{"formula": "RuNi2Si6", "sg": "P-3m1", "xc": "GGA-PBEsol", "bulk modulus B [GPa]": 162}
{"formula": "tantalum molybdenum sulfide (TaMoS4)", "sg": "P-3m1, No. 164", "case": "P atom occupying a S lattice site (site 1 of 4), on 1 of 24 sublattice sites", "xc": "PBE+D3(BJ)", "substitutional energy [eV]": 2.15}
{"formula": "Sn2Pt2Se7S", "case": "sheet", "xc": "HSE06@PBE", "calculated band-gap energy [eV]": 1.48}
{"formula": "Ca2SeTe", "sg": "R-3m, No. 166", "xc": "LDA", "E_f [eV atom⁻¹]": -1.98}
{"formula": "Hf2Sn2S3Se5", "sg": "Pm, No. 6", "xc": "r²SCAN+D3(BJ)", "E_f [eV atom⁻¹]": -1.03}
{"formula": "indium(I) iodide", "sg": "Cmcm, No. 63", "case": "(010) face, thickness t = 18.7 Å", "xc": "r²SCAN+rVV10+SOC", "ionization potential (IP) [eV]": 4.65}
{"formula": "AlIn3Ga2As6", "sg": "P1", "xc": "r²SCAN", "electron band mass [m₀]": 0.04}
{"formula": "MoSTe", "sg": "Cm, No. 8", "case": "2D slab, thickness 1 layer", "xc": "GGA-PBE", "remark": "doubtful", "CBM depth below vacuum [eV]": 3.52}
{"formula": "ilmenite-type ZnTiO3", "sg": "R-3", "case": "(0001) surface, 18.4 Å film", "xc": "GGA-PBEsol", "CBM depth below vacuum [eV]": 3.38}
{"formula": "scandium aluminum nitride (Sc2AlN3)", "sg": "I4/mmm, No. 139", "xc": "PET-OMAD-S (machine-learned potential)", "mean atomic volume [Å³ per atom]": 10.3}
{"formula": "Ga4Se3S", "sg": "P3m1, No. 156", "case": "As atom occupying a S lattice site, on 1 of 4 sublattice sites", "xc": "PBE+D4", "remark": "doubtful: the moment doesn't fit the electron count, so bands are partly filled on this k-mesh", "cell spin magnetic moment [μB]": 0.550, "maximum local spin moment [μB]": 0.111}
{"formula": "stishovite (silica)", "case": "(001) face, thickness t = 6.7 Å", "xc": "GGA-PBE", "ionization potential (IP) [eV]": 6.80, "measured": "SiO2 (amorphous): ionisation energy 9.4 eV"}
{"formula": "As4P3I3", "sg": "Cm, No. 8", "case": "2D slab, 4-layer stack", "xc": "r²SCAN+rVV10", "remark": "doubtful: the k-mesh, or the interpolation on it, may be too coarse", "work function φ [eV]": 5.37}
{"formula": "Ge4S7Se", "sg": "R3m", "case": "neutral S vacancy (site 2 of 3), 24-atom cell, from the pure elements", "xc": "GGA-PBE", "remark": "doubtful: it includes the strain energy of another functional's geometry", "formation enthalpy [eV]": 0.55}
{"formula": "Ge3H", "case": "2D slab, Br-terminated in place of the outermost H", "xc": "HSE06", "calculated band-gap energy [eV]": 0.96}
{"formula": "lonsdaleite (C)", "sg": "P63/mmc", "xc": "HSE06@PBE", "calculated lowest direct band-gap energy E_dir [eV]": 6.276, "measured": "C (diamond, Fd-3m): smallest direct gap 7.02 eV (single crystal, 295 K, type IIb, optical)"}
{"formula": "MoSeTe", "sg": "P3m1, No. 156", "case": "2D slab, thickness 1 layer", "xc": "PBE+D3(BJ)", "E_f [eV atom⁻¹]": -0.34}
{"formula": "zinc cadmium oxide (Zn3CdO4)", "sg": "P-43m, No. 215", "xc": "r²SCAN", "hole effective mass mh* harmonically averaged over directions [m₀]": 0.381}
{"formula": "chromium tetraboride", "sg": "Immm, No. 71", "case": "(110) face, thickness t = 7.2 Å", "xc": "SevenNet-0 (machine-learned potential)", "γ_surf [J/m2]": 2.40}
{"formula": "tungsten molybdenum silicide (W2MoSi6)", "sg": "C222, No. 21", "case": "(001) face, thickness t = 13.3 Å", "xc": "WC", "calculated band-gap energy [eV]": 0.00}
{"formula": "chromium tantalate", "sg": "Pmn21, No. 31", "case": "(100) face, thickness t = 9.1 Å", "xc": "WC", "maximum local spin moment [μB]": 2.932}
{"formula": "Nb3Mo4 intermetallic", "sg": "C2/m, No. 12", "case": "(110) face, thickness t = 9.2 Å", "xc": "GGA-PBE", "work function φ [eV]": 3.75}
{"formula": "L10-ordered MnGa", "case": "(110) face, thickness t = 3.8 Å", "xc": "r²SCAN", "work function φ [eV]": 4.36}
{"formula": "Cu2ClBr", "sg": "Pmc21, No. 26", "xc": "GGA-PBEsol", "cell parameter a [Å]": 3.835, "b [Å]": 6.615, "lattice parameter c [Å]": 6.347, "ρ [g/cc]": 5.000, "mean nearest-neighbour distance [Å]": 2.315, "shortest interatomic distance d_min [Å]": 2.275}